Computed values

Formula & System & Method & Remark & Result \\
\hline
amorphous Zr2Al2O7 & one triplet O2 molecule, at one cell's lowest site, centred 2.23 Å from the nearest atom of the undisturbed glass, closest contact O to O 2.29 Å & rev-vdW-DF2 on r²SCAN+rVV10 geometries & not checked against measurements; a learned potential made the glass; bonds of the glass change; the search can miss sites where the gas takes an electron or reacts & ΔE_sol (free gas → dissolved state, negative if exothermic) 0.80 eV \\
pristine (111) facet of Ag & ordered monolayer of the carboxylic acid C8H8O2 (R-COOH → RCOO* + ½ H2, R = benzyl), coverage 3.97 molecules nm⁻², 2 per surface cell & rev-vdW-DF2 & this kind of calculation missed its lab check & SAM thickness (uncoated surface's top atom to molecules' top atom, H atoms excluded) 6.7 angstrom \\
Ni at the coincidence interface of Ir(111) with Si-terminated 3C-SiC(111) & one solute atom per 0.77 nm², matched at 4:3 surface cells, rotated by 30°, SiC strained by 1.9% and 1.9% & r2SCAN meta-GGA & this method missed its lab check; an idealized interface, with no sites tried inside the SiC; the conductor would break within itself first; includes a transfer of charge that parted faces wouldn't have & change in ideal work of separation per segregant atom, Rice-Wang thermodynamic model, segregant on the SiC fracture surface (negative if embrittling) 0.40 eV; W_sep(segregated) − W_sep(clean) per unit area, solute on the SiC fracture surface 0.08 J/m^2 \\
clean α-Al2O3(0001) surface & surface Al atom (bonded to 3 O, and to F of the adsorbate; 0.2 Å above the adsorbate-free surface's top heavy atom) beside intact adsorbed CH2F2, 0.73 nm⁻² coverage & r²SCAN ΔSCF on r²SCAN+rVV10 geometries & its lab check passed, but had no case like this; its calibration, in a metal, may not carry over & Al 2p3/2 BE (vs. E_vac of the adsorbate-free surface, one-point calibration to experiment) 78.96 eV \\
cubic cadmium telluride & Ge replacing Te & r²SCAN+rVV10 with HSE06 band edges & may be too deep & 0–0 transition energy for electron capture starting from charge state +2 1.18 eV \\
the transition state in the aqueous cleavage of the Si-Si bond of Si(SiH3)3-SiH3 (a cluster model of silicon) by HF2⁻ with NH4⁺ & 3 further explicit waters, etchant at 1 mol/L, its parts already together, direct path with no adduct; at this point: Si-F forms, Si-Si breaks and H transfer & B3LYP-D4/C-PCM & - & Si–Si distance to the leaving group 3.259 angstrom; imag. freq. (abs. value) 74 cm^-1; incipient Si–F bond length 1.714 angstrom; angle of the bond being formed to the leaving-group bond 178 deg \\
Ga-Zn-O in the amorphous phase (Ga:Zn at. ratio 1:5) & O atom (bonded to 2 Ga and 2 Zn; to 1 Ga and 2 Zn without the defect; 2.68 Å from the defect) at an O vacancy holding two H (charge 0; as two H on metals; the missing O was bonded to 4 Zn; nearest metals Zn at 2.0 Å, Zn at 2.1 Å, Zn at 2.4 Å, Zn at 2.8 Å and Zn at 2.9 Å) & r2SCAN meta-GGA & not checked against measurements; a learned potential made the glass; includes a lasting rearrangement of the glass; with the core hole its sign may differ & O 1s XPS binding energy shift (initial-state approximation) referenced to the mean of all O sites in the defect-free film 0.27 eV; initial-state O 1s core-level binding energy shift relative to the same atom in the defect-free structure 0.52 eV \\
a-Ga2O3:F_i & defect charge -1, fluoride anion with Ga–F bonds of 1.86 Å and 1.99 Å & r2SCAN meta-GGA & a learned potential made the glass & highest defect-mode frequency in the harmonic, fixed-host approximation 495 cm^-1; Bader charge q_Bader of that F -0.78 e \\
In-Ga-O in the amorphous phase (In:Ga at. ratio 1:2) & O atom (bonded to 2 In and 1 Ga at 1.78 to 2.22 Å), quenched structure 8, no defects & LAK on r²SCAN geometries & such values missed their lab check; a learned potential made the glass & ¹⁷O NMR quadrupolar coupling parameter C_Q 5.32 MHz \\
β-Si3N4 (0001) with surface densities of 6.0 nm⁻² for OH and 6.0 nm⁻² for NH & N atom (in C11H24HfN3; bonded to 2 C and Hf; N-C 1.45 Å, N-Hf 2.12 Å) of reacted HfCp(NMe2)3 (turned into C11H24HfN3 (with H from the slab, on O)), 0.67 nm⁻² coverage & r²SCAN on r²SCAN+rVV10 geometries & the surface is metastable, as it has a lower form; other products may be lower & Q_Bader of N (ground state) -1.27 e; QTAIM charge of N in the presence of the core hole, including the hole's charge -1.20 e; Bader electrons gained by the adsorbate upon core-hole creation (overestimates the charge transfer) 0.10 \\
α-In2Se3-type monolayer of AlInSe3 (Se-Al-Se-In-Se from the bottom) & fixed-lattice homogeneous reversal starting from fourfold metal below and sixfold above, s the path length over all atoms, polar form whose fourfold metal lies below & r²SCAN+rVV10 & not checked against measurements & electrostatic potential jump across the slab at s = 0.35 Å, top minus bottom vacuum -1.54 V; electrostatic potential jump across the slab at s = 0.71 Å, top minus bottom vacuum -1.45 V; electrostatic potential jump across the slab at s = 1.07 Å, top minus bottom vacuum -1.31 V; electrostatic potential jump across the slab at s = 1.43 Å, top minus bottom vacuum -1.12 V; electrostatic potential jump across the slab at s = 1.8 Å, top minus bottom vacuum -0.87 V; electrostatic potential jump across the slab at s = 2.16 Å, top minus bottom vacuum -0.52 V \\
MFM capacitor at V = 0 (film: Pca21 Hf0.5Zr0.5O2 (001), both electrodes: HfN (111) with Hf termination) & cation-ordered monodomain film of 8 cation layers, rocksalt HfN electrodes strained to the film lattice, sharp interfaces, P relative to cubic fluorite & PBEsol with a finer k-mesh on r²SCAN+rVV10 geometries & the same calculation in r2SCAN+rVV10 missed its lab check; the electrode is strained by up to 5.3%; includes any change in the interface's bonding & change in electron Schottky barrier height on polarization reversal (P away from minus toward the electrode) 0.47 eV \\
(2×2)-O_fcc/Ir(111) at θ_O = 0.25 & surface Ir atom (bonded to 9 Ir, and to Cl and Nb of the adsorbate; 1.2 Å below the adsorbate-free surface's top heavy atom) beside reacted NbCl5 (split into Cl4Nb (on Ir and O) and Cl (on Ir)), 0.98 nm⁻² coverage & r²SCAN ΔSCF on r²SCAN+rVV10 geometries & its lab check passed, but had no case like this; other products may be lower & binding energy of the Ir 4f7/2 photoemission line (zero at the Fermi level, calibrated using one measured line) 60.46 eV; XPS chemical shift of Ir 4f7/2 from the substrate component -0.35 eV; Ir 4f7/2 XPS shift due to initial-state effects, measured from the substrate's own peak -0.40 eV; screening component of the substrate-referenced iridium 4f7/2 binding-energy shift 0.05 eV \\
hydroxylated monoclinic HfO2(-111) surface (2.3 terminal OH/nm², 2.3 bridging OH/nm²) & C atom (in C9H17N2Zr; bonded to 3 H and N; one of 4 alike) of the adsorbed product of the step O-H* + ZrCp(NMe2)3 → O-Zr(C5H5)(NMe2)2* + HNMe2, 0.76 nm⁻² coverage & r²SCAN ΔSCF on r²SCAN+rVV10 geometries & not checked against measurements; the product may have lower forms & C 1s XPS peak shift on the binding-energy scale, referenced to the C site bonded to 3 H and N in the gas-phase ZrCp(NMe2)3 precursor -0.57 eV; initial-state part of the C 1s shift (relative to C bonded to 3 H and N in gaseous ZrCp(NMe2)3) 0.58 eV; C 1s CLS, final-state part, vs. C bonded to 3 H and N in ZrCp(NMe2)3(g) -1.15 eV \\
surface reaction ScCl3* + H* → ScCl2* + HCl* on ScSi(010) (setting c < a < b) with a mixed Sc/Si surface termination & - & harmonic transition-state theory on r²SCAN+rVV10//rev-vdW-DF2 & the same calculation in rev-vdW-DF2 missed its lab check on barriers; freeing the products takes more than this barrier; the path's real top is probably higher; only an estimate, as no saddle converged; a reactant or product has no intact minimum & common logarithm of the rate constant of the forward reaction in s⁻¹ per site, at 200 °C and unit coverages -19.6; common logarithm of the rate constant of the forward reaction in s⁻¹ per site, at 300 °C and unit coverages -13.5; common logarithm of the rate constant of the forward reaction in s⁻¹ per site, at 400 °C and unit coverages -9.3 \\
an O vacancy with added F near the interface of SiO2 on Si(001) (model 3) & 0.4 Å into the amorphous SiO2 from interface 1 & r2SCAN meta-GGA & one site in one model; the passivant doesn't stay bonded at the defect; its rebonding leaves an atom further out short of a bond; its depth differs with its charge; not checked against measurements & F passivation (binding) energy vs. interstitial F at 5.2 Å depth in amorphous SiO2, EF − EV = Eg/2 in Si, positive if bound 1.38 eV; Eb,F (positive if bound) w.r.t. interstitial F 5.2 Å into amorphous SiO2 at EF = EC(Si) 1.00 eV \\
the reaction MoO2Cl2* + H* → MoO2Cl* + HCl* on Si-terminated tetragonal MoSi2(112) precovered with 7.3 H per nm² & 1.24 nm² cell & rev-vdW-DF2 & this method missed its lab check on clean surfaces' barriers; the surface itself rearranges; the layer rearranges into a higher form than its reference, and a lower one may exist; an adsorbed state may be short-lived; it may split as it lands; the barrier may be far too high, as the path may not begin at the reactant's lowest pose & transition-state energy relative to the separately adsorbed reactants 2.91 eV \\
N2H4 on the Ti-ended clean TiN(111) slab & associative (non-dissociative) adsorption at 1.08 nm⁻² & r²SCAN+rVV10 & this method missed its lab check; the slab's magnetism is unchecked; the slab's magnetism is probably much exaggerated; at best metastable, as a reacted form is lower in r2SCAN+rVV10 & binding energy to the surface (negative if bound) -1.83 eV \\
near-interface V_Al, Si3N4 on the polar faces of Al0.25Ga0.75N & d = 1.4 Å from interface 2 into Al0.25Ga0.75N, (000-1) N-face of Al0.25Ga0.75N abutting Si3N4, NN: 4 N & TASK & one site in one model; includes a wider rearrangement of the stack; not converged with the cell's size; a broken-symmetry spin state; the same calculation in HSE06 missed its lab check & effective electron correlation energy, U_eff, of the defect in charge state -1 -0.59 eV \\
the gas-phase protolysis MoO2(acac)2 + CH3OH → MoO2(CH3O)(acac) + Hacac & Hacac: acetylacetone (enol), acac: acetylacetonate & r²SCAN-D4//ωB97X-D3(BJ) & the same calculation in ωB97M-V missed its lab check on activation energies; the saddle lies below the separated products & enthalpy of activation at 298 K (singlet pathway, from separated reactants) -25.0 kJ/mol \\
TaN(10-11) surface reaction Ta(CH3)(NH3)Cl2* → Ta(CH3)(NH2)Cl2* + H* (ε phase, N-terminated slab) & - & RPBE//rev-vdW-DF2 & this method puts whole depositions too far uphill & reaction energy with each species adsorbed separately -1.04 eV \\
clean InN(0001)-2×2 with In adatoms & neutral Ca atom on In's site, 1.30 nm² cell & r²SCAN+rVV10 & includes a rearrangement of the surface; the polar slab has an unscreened field; the reference's carrier lies at the surface, so it depends on that one's depth & mean length of the Ca atom's bonds to the host (in an adatom's place) 2.84 Å; mean length of the Ca atom's bonds to the host (in the top atomic layer (a site that bears an adatom)) 2.65 Å; mean Ca–host bond length, layer 1, threefold site 2.31 angstrom; average bond length between Ca in the third atomic layer and its host neighbors 2.31 angstrom \\
In-Zn-O in the amorphous phase (In:Zn at. ratio 5:1) & In atom (bonded to 6 O at 2.07 to 2.31 Å), quenched structure 3, no defects & LAK on r²SCAN geometries & such values missed their lab check, which had only other elements; a learned potential made the glass & quadrupole coupling constant C_Q of ¹¹⁵In -237 MHz \\
additional barium atom in the amorphous Si2N2O matrix & EF = (E_VBM + E_CBM)/2 & DD-PBE0 on r²SCAN geometries & not checked against measurements; a learned potential made the glass; no lower charge was tried & q of the most stable charge state 2 e \\